Calculated properties

With PBEsol on rescaled r2SCAN geometries, we obtain for the In-Pd pair (In on Cu's site and Pd on Cu's site) in Cu (Fm-3m) (108-site supercell, 3.53 Å apart, on lattice sites 3.57 Å apart, sharing 4 host neighbours) (remark: the same calculation in r2SCAN missed its lab check on indium's pairs in Cu and Ag) an E$_{b}$ (positive if bound) of 0.033 eV.